Calculated properties

- GaAl2Si2As3 in Pmn21, #31: HSE calculated minimum direct band gap 1.64 eV
- Hf6Pt8N3 in P-3, #147, spin polarisation off: r²SCAN average volume per atom 15.2 Å^3/atom
- Fe5CoGa2 in Pbam, #55: r²SCAN calculated energy band gap 0.00 eV
- RbCa2AsI2 in P-3m1: r2SCAN+rVV10 bulk elastic modulus 28 GPa
- NaZn3InTe5 in P213, #198: r2SCAN+rVV10 formation energy per atom -0.58 eV atom⁻¹
- GdPaSn2V8O28 in P-1: r²SCAN crystallographic density D_x 3.54 g/cc, energy above the lowest-energy combination of other phases 8 meV atom⁻¹, atomisation energy per atom 5.96 eV atom⁻¹
- AgMoO3 in Pm-3m, #221: r2SCAN, harmonic lowest zone-center optical phonon frequency from r2SCAN (imaginary modes shown as negative) 96 1/cm, max. phonon frequency at q = 0 (r2SCAN, without NAC) 577 1/cm, lowest r2SCAN vibrational frequency among modes that double the unit cell (negative for an imaginary mode) -96 1/cm, largest imaginary phonon frequency (r2SCAN, given as negative, 0 if none) -96 1/cm, phonon cutoff frequency from r2SCAN 828 1/cm
- Sr19SiO20 in P21, #4: r²SCAN formation energy per atom -2.89 eV atom⁻¹
- Hf2RuTe2 in I4/mmm, #139: r2SCAN+rVV10 crystallographic density D_x 10.41 g/cc, atomisation energy per atom 5.62 eV atom⁻¹, Fermi-level density of states 0.507 per eV per atom
- In3GaO6 in Pna21, #33: r²SCAN modulus of rigidity 56 GPa, Young's modulus 149 GPa
- Ti2TaC3 in Cmmm, #65: r²SCAN average volume per atom 10.5 Å^3/atom
- CaGaAlGe in P-3m1: r²SCAN average energy of a set of vacancies 1.85 eV